Calculated properties

A Eu-on-Tm substitution (EuTm) in Ba2 Nb1 O6 Tm1 (Fm-3m) (in the growth that favours it most) was studied in r2SCAN with HSE06 band edges, where its defect formation energy ΔHD,q (q = 0, EF = EV) equals 0.15 eV. Within r2SCAN with HSE06 band edges, Ca vacancy in Ca2Ge (Fm-3m) (in the growth that favours it most) (remark: further charges may be stable) is found to have a defect formation energy ΔHD,q (q = +4, EF = EV) of 2.50 eV and a defect formation energy ΔHD,q (q = +3, EF = EV) of 1.81 eV. A Gd-on-La substitution (GdLa) in Cu1 Ge1 La3 Se7 (P6_3) (in the growth that favours it most) was studied in r2SCAN+rVV10 with HSE06 band edges, where its defect formation energy ΔHD,q (q = +1, EF = EV) equals 0.07 eV and its defect formation energy ΔHD,q (q = 0, EF = EV) equals 0.08 eV. Within r2SCAN+rVV10 with HSE06 band edges, an I antisite on the O site (IO) in I2 K2 O1 Rb2 (I4/mmm) (in the growth that favours it most) (remark: further charges may be stable) is found to have a defect formation energy ΔHD,q (q = +1, EF = EV) of 0.05 eV and a defect formation energy ΔHD,q (q = 0, EF = EV) of 2.35 eV. Within r2SCAN with HSE06 band edges, the W vacancy (VW) in Cu1 In1 O8 W2 (C2/c) (in the growth that favours it most) (remark: further charges may be stable) is found to have a defect formation energy ΔHD,q (q = -5, EF = EV) of 6.11 eV and a defect formation energy ΔHD,q (q = -6, EF = EV) of 7.74 eV. A Sc antisite on the Y site (ScY) in O6 Sc1 Y3 (Ia-3) (in the growth that favours it most) was studied in r2SCAN with HSE06 band edges, where its defect formation energy ΔHD,q (q = +1, EF = EV) equals -0.59 eV and its defect formation energy ΔHD,q (q = 0, EF = EV) equals 0.17 eV. A H self-interstitial (H_i) in Hg2P2O7·2H2O (P-1) (in equilibrium with the phases into which the crystal would decompose) was studied in r2SCAN with HSE06 band edges, where its defect formation energy ΔHD,q (q = +1, EF = EV) equals -1.36 eV and its defect formation energy ΔHD,q (q = 0, EF = EV) equals 1.57 eV. Within r2SCAN+rVV10 with HSE06 band edges, a Te antisite on the O site (TeO) in Li1 O2 Rb5 Te1 (P4/mmm) (in the growth that favours it most) is found to have a defect formation energy ΔHD,q (q = +1, EF = EV) of 1.66 eV and a defect formation energy ΔHD,q (q = 0, EF = EV) of 2.17 eV. The S vacancy (VS) in Pt3 Rb2 S4 (Fmmm) (in the growth that favours it most) was studied in r2SCAN+rVV10 with HSE06 band edges, where its defect formation energy ΔHD,q (q = -2, EF = EV) equals 5.88 eV. Within r2SCAN with HSE06 band edges, Al on Cd's site in AgCd2AlO4 (I-42m) (in equilibrium with the phases into which the crystal would decompose) (remark: further charges may be stable) is found to have a defect formation energy ΔHD,q (q = +1, EF = EV) of -1.04 eV and a defect formation energy ΔHD,q (q = 0, EF = EV) of 0.30 eV. Within r2SCAN with HSE06 band edges, Sn on Hf's site in HfSnO4 (Cmmm) (in the growth that favours it most) is found to have a defect formation energy ΔHD,q (q = 0, EF = EV) of 0.02 eV. Mn on Be's site in Be2PN3 (Cmc21) (in the growth that favours it most) was studied in r2SCAN with HSE06 band edges, where its defect formation energy ΔHD,q (q = +3, EF = EV) equals -1.24 eV, its defect formation energy ΔHD,q (q = +2, EF = EV) equals -1.17 eV and its defect formation energy ΔHD,q (q = +1, EF = EV) equals -0.17 eV. Cl on O's site in HgCd2O3 (R-3m) (site 3b at 0 0 0.5, in equilibrium with the phases into which the crystal would decompose) was studied in r2SCAN with HSE06 band edges (remark: further charges may be stable), where its defect formation energy ΔHD,q (q = +1, EF = EV) equals -0.23 eV and its defect formation energy ΔHD,q (q = 0, EF = EV) equals 1.07 eV. Within r2SCAN with HSE06 band edges, a Sb-on-Sn substitution (SbSn) in O4 Sn1 Ti1 (I4_1md) (in the growth that favours it most) is found to have a defect formation energy ΔHD,q (q = 0, EF = EV) of 0.29 eV. Within r2SCAN with HSE06 band edges, Se on O's site in ZnInGaO4 (R3m) (site 3a at 0 0 0.36, in the growth that favours it most) (remark: further charges may be stable) is found to have a defect formation energy ΔHD,q (q = +4, EF = EV) of -2.07 eV, a defect formation energy ΔHD,q (q = +3, EF = EV) of -0.90 eV, a defect formation energy ΔHD,q (q = +2, EF = EV) of -0.21 eV and a defect formation energy ΔHD,q (q = +1, EF = EV) of 0.77 eV. A Ta-on-W substitution (TaW) in monoclinic WO3 (P2_1/c) (site 4e at 0.03 0.03 0.28, in the growth that favours it most) was studied in r2SCAN with HSE06 band edges, where its defect formation energy ΔHD,q (q = +2, EF = EV) equals -0.53 eV and its defect formation energy ΔHD,q (q = -1, EF = EV) equals 2.65 eV.